DFT results

| Crystal | Symmetry | Case | Functional | Result |
|---|---|---|---|---|
| Zn7Al | C2/m | neutral missing Zn atom (VZn) (next to 4 Al and 8 Zn), 32-atom cell | r2SCAN+D3(BJ) | mean density of states in a window of roughly ±0.4 eV centred on EF 0.300 states/eV per atom |
| Rb2PdN2O4Cl2 | Cmce | (001) surface, 11.6 Å film | DFT (PBEsol) | conduction band minimum below the vacuum level 4.16 eV |
| FrRbMnF6 | F-43m | (110) surface, 9.4 Å film | HISS | highest spin magnetic moment among all atomic sites 2.680 μB |
| Hf4Ti4C5 | R3m | substitutional Cl on the C site (ClC) (site 3 of 3), 1 in 10 | HSE06 hybrid DFT | substitution energy E_sub 0.74 eV |